BaSe3 in P-42_1m, tetragonal by r2SCAN -> ρ_calc 5.36 g/cm^3, decomposition energy ΔEd (compound minus competing phases) -20 meV per atom, E_coh 3.65 eV per atom; vs measured: density 5.52 g/cm³ (BaS3 type, X-ray powder diffraction)
CaZrO2 in P6_3/mmc, hexagonal by r2SCAN -> ρ_calc 5.40 g/cm^3, E_coh 6.34 eV per atom
Y2PtO5 in C2/m, monoclinic by r2SCAN -> ρ_calc 7.23 g/cm^3, decomposition energy ΔEd (compound minus competing phases) 128 meV per atom, E_coh 6.14 eV per atom
Ca4SnO5 in P4/n, tetragonal by r2SCAN -> ρ_calc 4.16 g/cm^3, decomposition energy ΔEd (compound minus competing phases) 125 meV per atom, E_coh 5.34 eV per atom
NbMnGe in P-62m by r2SCAN -> ρ_calc 7.93 g/cm^3, decomposition energy ΔEd (compound minus competing phases) -58 meV per atom, E_coh 4.95 eV per atom, electronic DOS g(EF) 0.57 per eV per atom
CuHgPCl in I4/mmm, tetragonal by r²SCAN+rVV10 -> ρ_calc 6.54 g/cm^3, decomposition energy ΔEd (compound minus competing phases) 315 meV per atom, E_coh 2.56 eV per atom, electronic DOS g(EF) 0.24 per eV per atom
Co2Pd5TlAs2 in I4/mmm, tetragonal by r2SCAN -> ρ_calc 10.79 g/cm^3, decomposition energy ΔEd (compound minus competing phases) 74 meV per atom, E_coh 4.01 eV per atom, electronic DOS g(EF) 0.41 per eV per atom
MgNb2O4 in Pnnm, orthorhombic, without spin polarization by r2SCAN -> ρ_calc 5.83 g/cm^3, E_coh 6.46 eV per atom
LiZnCo4Mo2N8 in P-42m, tetragonal by r2SCAN -> ρ_calc 5.58 g/cm^3, decomposition energy ΔEd (compound minus competing phases) 143 meV per atom, E_coh 4.65 eV per atom, electronic DOS g(EF) 0.38 per eV per atom
ReB2 in R-3m, rhombohedral by r2SCAN -> ρ_calc 12.60 g/cm^3, decomposition energy ΔEd (compound minus competing phases) 80 meV per atom, E_coh 7.02 eV per atom, electronic DOS g(EF) 0.19 per eV per atom; vs measured: ReB2 (P63/mmc): density 12.669 g/cm³ (X-ray)
ordered Sn0.5Si0.5O2 in I-42m, tetragonal by r²SCAN+rVV10 -> ρ_calc 5.13 g/cm^3, decomposition energy ΔEd (compound minus competing phases) 317 meV per atom, E_coh 5.47 eV per atom
Li3CaCuTe3 in R3m, rhombohedral by r²SCAN+rVV10 -> ρ_calc 4.44 g/cm^3, decomposition energy ΔEd (compound minus competing phases) 38 meV per atom, E_coh 3.46 eV per atom
beta-WB by r2SCAN -> ρ_calc 15.62 g/cm^3, E_coh 7.44 eV per atom, electronic DOS g(EF) 0.381 per eV per atom; vs measured: density 16 g/cm³ (β); WB (tetragonal, I41/amd): cohesive energy 7.73 eV per atom (atomization energy from thermochemical data at 298 K)
Mn2SiO6 in Pnnm, orthorhombic by r²SCAN+U -> ρ_calc 4.93 g/cm^3
Li2NiGeO4 in Imma by r²SCAN+U -> ρ_calc 5.03 g/cm^3, decomposition energy ΔEd (compound minus competing phases) 40 meV per atom
GeV2S7 in P-1 by r²SCAN+rVV10 -> ρ_calc 3.56 g/cm^3, decomposition energy ΔEd (compound minus competing phases) 36 meV per atom, E_coh 4.27 eV per atom, electronic DOS g(EF) 0.26 per eV per atom
Sc3BSe6 in P-6m2, hexagonal by r²SCAN+rVV10 -> ρ_calc 4.09 g/cm^3, decomposition energy ΔEd (compound minus competing phases) 281 meV per atom, E_coh 4.77 eV per atom
PdCr2Se4 in P-1, triclinic by r²SCAN+rVV10 -> ρ_calc 6.33 g/cm^3, E_coh 3.91 eV per atom, electronic DOS g(EF) 0.105 per eV per atom
GaP3N6 in P-1, triclinic by r²SCAN+rVV10 -> ρ_calc 3.83 g/cm^3, decomposition energy ΔEd (compound minus competing phases) -60 meV per atom, E_coh 4.82 eV per atom
MnCuAl in Imma, orthorhombic by r2SCAN -> ρ_calc 5.81 g/cm^3, decomposition energy ΔEd (compound minus competing phases) 37 meV per atom, E_coh 3.79 eV per atom, electronic DOS g(EF) 0.30 per eV per atom
HfSbPS6 in P6322 by r²SCAN+rVV10 -> ρ_calc 4.08 g/cm^3, decomposition energy ΔEd (compound minus competing phases) 218 meV per atom, E_coh 4.09 eV per atom, electronic DOS g(EF) 0.32 per eV per atom
HfTa2W4 in R3, rhombohedral by r2SCAN -> ρ_calc 16.96 g/cm^3, decomposition energy ΔEd (compound minus competing phases) 64 meV per atom, E_coh 7.80 eV per atom, electronic DOS g(EF) 0.42 per eV per atom
FeSi3P5 in P1 by r²SCAN+rVV10 -> ρ_calc 3.47 g/cm^3, decomposition energy ΔEd (compound minus competing phases) 54 meV per atom, E_coh 4.35 eV per atom, electronic DOS g(EF) 0.03 per eV per atom
YScAl2O6 in Pmc2_1, orthorhombic by r2SCAN -> ρ_calc 4.83 g/cm^3, decomposition energy ΔEd (compound minus competing phases) 41 meV per atom, E_coh 6.82 eV per atom